Crystal; Symmetry; Theory; Rigidity modulus [GPa]; Elastic modulus [GPa]
Au2InAlO4; P-3m1; r²SCAN; 48; 130
ThNF (thorium nitride fluoride); R-3m; r²SCAN; 67; 174
Hg8Cd3RuTe12; P1; r²SCAN+rVV10; 11; 31
SrMg6Ga2; C2/m; r²SCAN; 19; 50
LaNb3O9; Cmcm; r²SCAN; 42; 113
CdGaSbTe; Pmn21; r²SCAN; 22; 57
SnI4 (tin tetraiodide); P21/c; r²SCAN+rVV10; 5; 13
Ca3MgSi2O8; P21/c; r²SCAN; 56; 143
Sc3Mg3In2; Pm; r²SCAN+rVV10; 29; 75
Mn5V4O12; C2/c; r²SCAN+U; 56; 151
BiSb3; R-3m; r²SCAN+rVV10; 25; 61
Zr8In; I4/mmm; r²SCAN+rVV10; 42; 109
Li6ZnPb; R-3m; r²SCAN+rVV10; 18; 44
Cu2MnGeSe4; I-42m; r²SCAN; 24; 65
Dy3CrO6; R-3; r²SCAN; 67; 176
TiNbB4; P6/mmm; r²SCAN; 248; 573